Calculated properties

At the a collision-limit estimate on CCSD(T)//PBE0-D3(BJ) with Lindemann falloff level, the gas-phase reaction MoCp2Cl2 → MoCp2Cl + Cl (remark: not checked against measurements) shows a log10 of an upper bound on the rate constant in s⁻¹ at 300 °C, in 100 Pa of N₂ of -8.5.
At the r2SCAN+rVV10 level, the etch step (*O)3SiF + COF2(g) → (*O)2SiF2 + *OCOF (COF2 breaking the Si-O back bond) on F-terminated α-cristobalite SiO₂(101) (4.9 F nm⁻²) (1.63 nm² cell) shows a μ⊥(products adsorbed) − μ⊥(initial surface) per cell, positive toward the vacuum of -0.16 e Å.